monoclinic RbHI (space group C2/m); DFT-HSE06; calculated bandgap: 5.26 eV
monoclinic Tl4Br3F2 (space group C2/m); r2SCAN+rVV10; unscreened Drude plasma frequency ħω_p: 1.71 eV; lowest of the three principal unscreened plasma energies: 0.63 eV; lowest plasmon excitation energy: 9.95 eV; solar absorptance at zero transmittance: 79 %; luminous transmittance of a 10 nm thick film: 84 %; width of the photon-energy range with hyperbolic dispersion: 0.27 eV
CaPd2Pt3 (space group P6/mmm); DFT-r2SCAN (remark: metallic, and in good metals electrons carry most of the heat); ratio of bulk to shear moduli (K/G): 2.27; speed of longitudinal sound waves: 4.52 km s⁻¹; transverse speed of sound: 2.38 km s⁻¹; mean sound velocity v_m: 2.66 km s⁻¹; T_Debye: 302 K; amorphous limit of the lattice thermal conductivity: 0.75 W/(m K)
rhombohedral Na2TlAgF6 (space group R3); DFT-r2SCAN; electron effective mass in the ab plane: 0.64 m0; c-axis electron effective mass: 0.61 m0